First-principles data

Formula	Space group	Case	Method	Remark	Activation energy for Ti-vacancy-mediated diffusion at equilibrium under Ti-rich conditions, referenced to the most stable site [eV]	Q (V_Ti mechanism, equilibrium, Si-rich, from the most stable site) [eV]
TiSi	#62	Ru impurity, element-rich limits at μi = μi(pure element) or where a vacancy formation energy reaches zero, other compounds neglected	PBEsol on r2SCAN geometries	the same calculation in r2SCAN missed its lab check	7.67	4.56